We ran HSE06 on Se on O's site in β-Ga2O3 [C2/m] (charge +3, spin 1/2, on the O site with 3 Ga at a mean 1.91 Å, about C1 symmetry, nucleus: O with 3 Ga at 1.81 to 1.94 Å, 2.98 Å from the atom with the most spin) (remark: this charge is never the stable one) and found that its l = 1 component of the spin population in the atom's PAW sphere is 0.027 electrons.

When the complex formed by an aluminum-on-hafnium substitution and a niobium-on-hafnium substitution (Al_Hf–Nb_Hf) in monoclinic hafnium(IV) oxide [P21/c, monoclinic] (charge +1, spin 1/2, about C1 symmetry, nucleus: O with 1 Al at 2.07 Å and 2 Hf at 2.28 to 2.32 Å, with the most spin) is calculated with HSE06 (remark: a lower, rearranged state exists), the ¹⁷O isotropic hyperfine coupling constant is -50.9 MHz, the ¹⁷O anisotropic HFCC A_aniso (A∥ = A_iso + 2A_aniso) is -128 MHz, the oxygen-17 quadrupole coupling constant (QCC) is -14.3 MHz, the electric field gradient asymmetry parameter is 0.24, the ∫(ρ↑ − ρ↓) dV over the atom's Voronoi cell is 0.874 electrons and the l = 0 projected spin population in the atom's PAW sphere is 0.013 electrons.